{"formula": "Sr6Pt2Ag", "sg": "#162", "xc": "r²SCAN", "unscreened Drude plasma frequency ħω_p [eV]": 2.35, "smallest principal Drude plasma energy ħω_p [eV]": 1.99, "position of the lowest plasmon resonance [eV]": 9.70, "Q_LSP (−ε′/ε″) at 633 nm": 0.88, "percentage of solar radiation absorbed by an opaque slab [%]": 43, "luminous transmittance of a 10 nm thick film [%]": 55}
{"formula": "Na2NiVF7", "sg": "Imma", "xc": "r2SCAN+U", "hydrostatic pressure coefficient of the energy gap [meV/GPa]": -9.4, "calculated band gap volume deformation potential [eV]": 0.61, "calculated dE_g^dir/d ln V [eV]": 0.61, "log-log slope of magnetic moment versus volume": 0.02, "bulk modulus B [GPa]": 65.0}
{"formula": "C10H8Br2Cl2CuN2", "sg": "#14", "xc": "r2SCAN+rVV10", "total magnetic moment per atom [μB/atom]": 0.04}
{"formula": "C18H14OS2", "sg": "#2", "xc": "r2SCAN+rVV10", "electron occupation of the 2p subshell per carbon atom": 2.8, "carbon 2p band centre (filled states only, valence band top at zero) [eV]": -5.10, "electron occupation of the 1s subshell per hydrogen atom": 0.7, "hydrogen 1s band centre (filled states only, valence band top at zero) [eV]": -5.87, "electron occupation of the 2p subshell per oxygen atom": 4.2, "oxygen 2p band centre (filled states only, valence band top at zero) [eV]": -6.05}
{"formula": "Au2Zn3", "sg": "#43", "xc": "r²SCAN", "width of the photon-energy range with hyperbolic dispersion [eV]": 0.00, "average interband dielectric loss factor ε″ over the 800–2500 nm band": 66}
{"formula": "La2MgPt3Si4", "sg": "#115", "xc": "r²SCAN", "lanthanum 5d density of states at the Fermi energy per eV per lanthanum atom": 0.44, "lanthanum 4f density of states at the Fermi energy per eV per lanthanum atom": 0.085, "platinum 5d density of states at the Fermi energy per eV per platinum atom": 0.19, "silicon 3p density of states at the Fermi energy per eV per silicon atom": 0.30}
{"formula": "KPbMnBr5", "sg": "#15", "xc": "r2SCAN+U+rVV10", "mean atoms-in-molecules (AIM) charge on K [e]": 0.87, "mean atoms-in-molecules (AIM) charge on Pb [e]": 1.22, "mean atoms-in-molecules (AIM) charge on Mn [e]": 1.32, "mean atoms-in-molecules (AIM) charge on Br [e]": -0.68}
{"formula": "BaLa5S8", "sg": "#82", "xc": "r²SCAN", "R at λ = 450 nm [%]": 25, "R at λ = 550 nm [%]": 21, "R at λ = 633 nm [%]": 19, "R at λ = 650 nm [%]": 19}